Formula & Space group & System & Method & Remark & Result \\
\hline
amorphous Ga-Zn oxide (Ga:Zn = 1:5) & - & O atom (neighbours Ga at 1.88 Å (which has 4 O), Zn at 1.98 Å (4 O), Zn at 2.01 Å (5 O); 2.98 Å from the defect) at an O vacancy holding one H (charge +1; as H on metal; the missing O was bonded to 2 Ga and 1 Zn; nearest metals Ga at 1.7 Å, Zn at 1.8 Å, Ga at 3.0 Å, Zn at 3.5 Å and Zn at 3.5 Å) & LAK ΔSCF on r2SCAN geometries & not checked against measurements; a learned potential made the glass; includes a lasting rearrangement of the glass; without the cell's charged background, about 0.2 eV higher per unit of positive charge & core-level O 1s binding-energy shift (relative to its element's mean in the defect-free film) -0.51 eV \\
gaseous SiH2(NCO) & - & name: dihydrido(isocyanato)silicon & PBE0-D3(BJ)//ωB97X-D3(BJ) & not checked against measurements & vertical ionization energy 8.65 eV; adiabatic ionization energy 7.68 eV; vertical electron affinity 1.15 eV; adiabatic electron affinity 1.78 eV; anion vertical detachment energy 2.41 eV \\
Ru(dmbd)(CO)3 adsorbed on Ru(0001) precovered with 5.0 O per nm² & - & 1.59 nm² cell, dmbd: 2,3-dimethylbutadiene & optB88-vdW//rev-vdW-DF2 & the same calculation in rev-vdW-DF2 missed its lab check on clean surfaces; a ligand is bound by another atom than usual; an adsorbed state may be short-lived & change in adsorption energy from the clean surface (positive if weaker) 0.87 eV \\
Cl on O's site in amorphous In-Ga-Zn oxide (In:Ga:Zn = 1:3:2) & - & at an O site originally bonded to Ga at 1.79 Å, Zn at 1.94 Å, Zn at 2.10 Å, In at 2.41 Å, Fermi level at the conduction band minimum, against ½Cl2 and ½O2 & DFT-r2SCAN & a learned potential made the glass; not checked against measurements; one site in one model; the ion has left its site, so it's more like an interstitial near a neutral vacancy & formation energy (charge -1) 2.09 eV \\
amorphous InGaZnO4 (cooled at 270 K/ps) & - & O atom (neighbours Ga at 1.83 Å (which has 4 O), In at 2.20 Å (5 O), In at 2.26 Å (7 O), In at 2.41 Å (5 O); 3.68 Å from the defect) at an O vacancy holding one H (charge 0; as H on metal; the missing O was bonded to 1 In, 1 Ga and 2 Zn; nearest metals Zn at 1.7 Å, In at 2.1 Å, Ga at 2.3 Å, Zn at 2.4 Å and In at 3.4 Å) & DFT-r2SCAN & not checked against measurements; a learned potential made the glass; it may ionize in a larger cell; this form is never the stable one in HSE06 & isotropic ¹⁷O hyperfine coupling -63.9 MHz; principal ¹⁷O hyperfine value (smallest in size) -54.5 MHz; principal ¹⁷O hyperfine value (middle in size) -54.6 MHz; principal ¹⁷O hyperfine value (largest in size) -82.6 MHz \\
gas-phase reaction Hacac → CH3C(O)CHCCH2 + H2O & - & Hacac: acetylacetone (enol) & transition-state theory on r2SCAN-D4//PBE0-D3(BJ) with Lindemann falloff & the same calculation in ωB97M-V missed its lab check on main-group rates & log10 of the rate constant in s⁻¹ (300 °C, in 100 Pa of N2) -20.4 \\
TiN(111), with a full layer of O in the places of the next N, and H on one O in three & - & surface Ti atom (bonded to 3 O, and to N of the adsorbate; 0.6 Å above the adsorbate-free surface's top heavy atom) beside intact adsorbed NH2, coverage 1.08 per nm² & PBEsol ΔSCF on r2SCAN+rVV10 geometries & its lab check passed, but had no case like this; an idealized termination; at best metastable, as a reacted form is lower; a bond of the surface opens & core-level Ti 2p3/2 binding-energy shift (relative to the substrate's own line) 1.01 eV \\
Te on Se's site in free-standing monolayer GaSe & - & - & dielectric-dependent range-separated hybrid r2SCAN & the defect holds the carrier little better than the perfect sheet does; such values missed their lab check & transition level above valence band (+1/0) 0.17 eV; transition level below conduction band (+1/0) 3.57 eV; transition level relative to the vacuum level (+1/0) -6.62 eV; transition level above valence band (0/-1) 3.81 eV; transition level below conduction band (0/-1) -0.07 eV; transition level relative to the vacuum level (0/-1) -2.99 eV \\
AlHI2 adsorbate on Al3Ti(110), Al-terminated & - & - & detailed balance with unit sticking on optB88-vdW//rev-vdW-DF2 & the same calculation in rev-vdW-DF2 missed its lab check on binding energies & log10 of the desorption rate constant in s⁻¹ (200 °C) -5.9; log10 of the desorption rate constant in s⁻¹ (300 °C) -1.9; log10 of the desorption rate constant in s⁻¹ (400 °C) 0.9 \\
aqueous cleavage of the Si-O bond of Si(OH)3-OCH3 (a cluster model of deposited SiO2) by F⁻ & - & plus 3 explicit H2O, etchant conc. 1 M, proceeding associatively & ωB97M-V/SMD//B3LYP-D4 & this method missed its lab check & electronic energy of the reactant complex relative to the separated reactants -62.4 kJ/mol; electronic energy of the first transition state relative to the separated reactants (Si-F forms) -33.4 kJ/mol; electronic energy of the intermediate relative to the separated reactants (adduct) -58.5 kJ/mol; electronic energy of the second transition state relative to the separated reactants (Si-O breaks and 2 H transfers) -3.4 kJ/mol; electronic energy of the product complex relative to the separated reactants -53.2 kJ/mol \\
Si(100)-(2×1), with one H on each dimer atom, after replacing 5.1 H per nm² by F & - & 1.18 nm² cell & HSE06//r2SCAN+rVV10 & r2SCAN+rVV10 missed its lab check on level shifts & highest occupied level of the slab's upper half (relative to vacuum) -6.66 eV; lowest unoccupied level of the slab's upper half (relative to vacuum) -4.94 eV \\
a-Al2O3 slab with 7.2 surface OH per nm² & - & bis(ethylcyclopentadienyl)ruthenium adsorbed on a full inhibitor layer of ethanol (bound by EtOH + OH* → C2H5O* + H2O; 5.4 per nm²), less one molecule per cell,, supercell area of 1.11 nm² & optB88-vdW//r2SCAN+rVV10 & not checked against measurements; one patch of a glass that a learned potential made; the slab has a lower form & molecular adsorption energy (negative if bound) -1.14 eV \\
amorphous Rh80Al20 & - & melt-quenched, atoms at rest & PBEsol + Kubo-Greenwood & the same calculation in r2SCAN missed its lab check on glasses; one sample is partly crystalline; a learned potential made the glass & residual resistivity 94.5 μΩ cm \\
indium phosphide (InP) & F-43m, cubic & cleavage on the (110) plane, cleaved between atomic layers 2.09 Å apart, each surface terminated by both In and P & DFT-r2SCAN & not checked against measurements & relaxed work of separation (both faces together, in the 1×1 cell) 1.44 J/m²; rigid work of separation (both faces together, unrelaxed) 2.26 J/m²; peak traction (in rigid separation) 14.4 GPa; opening at the peak traction 0.64 Å; rigid work of separation per broken bond 1.74 eV \\
aqueous conversion of [Mn(HPO4)(H2O)5] (octahedral, sextet, ligand bound by 1 phosphoryl O, protonated at phosphoryl O) to [Mn(HPO4)(H2O)4] (octahedral, sextet, ligand bound by 2 phosphoryl O, protonated at phosphoryl O) & - & balanced by liquid water; ligand, in any protonation state: phosphate & ωB97M-V/SMD//B3LYP-D4 with no outer waters & not checked against measurements & standard Gibbs energy change at 25 °C 5.8 kJ/mol \\
amorphous In-Ga-Zn oxide (In:Ga:Zn = 3:1:2) & - & Zn atom (bonded to 5 O; 3.92 Å from the defect) at an O vacancy holding two H (charge 0; as two H on metals; the missing O was bonded to 2 In, 1 Ga and 1 Zn; nearest metals In at 2.1 Å, In at 2.1 Å, Ga at 2.3 Å, Zn at 2.8 Å and Ga at 3.3 Å) & DFT-r2SCAN & such values missed their lab check; a learned potential made the glass; includes a lasting rearrangement of the glass; the sign means little, as η is near 1 & quadrupole coupling C_Q of ⁶⁷Zn 26.0 MHz; field-gradient asymmetry η 1 \\